DFT results

Se (C2/c) was studied in r²SCAN+rVV10, where its heat of formation equals 0.07 eV per atom. When Se (amorphous, vitreous) is measured, the formation enthalpy is 5 kJ/mol, or 0.052 eV/atom (298 K).
Within r²SCAN, CaMgAl3 (I-4m2) is found to have a heat of formation of -0.20 eV per atom.
Ca2Ni2P (C2/c, monoclinic) was studied in r²SCAN, where its heat of formation equals -0.59 eV per atom.
In2Pa2Se5 (Cmce) was studied in r²SCAN+rVV10, where its heat of formation equals -1.17 eV per atom.
CaMg3O4 (Pmmm, orthorhombic) was studied in r²SCAN, where its heat of formation equals -2.93 eV per atom.
Within r²SCAN+rVV10, FrBi2S4 (P-1, triclinic) is found to have a heat of formation of -0.67 eV per atom.
BiIn2GaS6 (C2/c, monoclinic) was studied in r²SCAN+rVV10, where its heat of formation equals -0.62 eV per atom.
Li2AgIrF8 (Cmmm) was studied in r²SCAN, where its heat of formation equals -2.10 eV per atom.
BaCu2As2 (P4/nmm, tetragonal) was studied in r²SCAN, where its heat of formation equals -0.60 eV per atom.
Within r²SCAN, sodium orthothiosilicate (P-421c, tetragonal) is found to have a heat of formation of -1.26 eV per atom.
Within r²SCAN+U, PbCu4(SeO3)4Br2 (C2/c, monoclinic) is found to have a heat of formation of -0.91 eV per atom.
Cs2Au2Tl2O (C2/m, monoclinic) was studied in r²SCAN, where its heat of formation equals -0.55 eV per atom.
KAgO2 (Pmmm, orthorhombic) was studied in r²SCAN, where its heat of formation equals -0.78 eV per atom.
Rh2MnIn (P4/mmm) was studied in r²SCAN, where its heat of formation equals -0.50 eV per atom.
Cu2GeF8 (C2/m, monoclinic) was studied in r²SCAN+rVV10, where its heat of formation equals -2.15 eV per atom.
Within r²SCAN+U, Rb3Cu2CoF9 (C2, monoclinic) is found to have a heat of formation of -2.48 eV per atom.
Within r²SCAN, Sc3Ti3In2 (Pm, monoclinic) is found to have a heat of formation of -0.28 eV per atom.
Within r²SCAN, Zr6IrPd (I4/mmm, tetragonal) is found to have a heat of formation of -0.43 eV per atom.
Within r²SCAN, HfNi6Ga6 (Immm, orthorhombic) is found to have a heat of formation of -0.43 eV per atom.
Hf4TiRh5 (P4/mmm, tetragonal) was studied in r²SCAN, where its heat of formation equals -0.85 eV per atom.
TiRhSi (P-62m, hexagonal) was studied in r²SCAN, where its heat of formation equals -1.00 eV per atom.
Rh3Pd (P4/mmm, tetragonal) was studied in r²SCAN, where its heat of formation equals 0.05 eV per atom.
Cu5AgAl6 (P2/m, monoclinic) was studied in r²SCAN, where its heat of formation equals -0.13 eV per atom.
Within r²SCAN, Li2Np2VS6 (C2/m, monoclinic) is found to have a heat of formation of -1.68 eV per atom.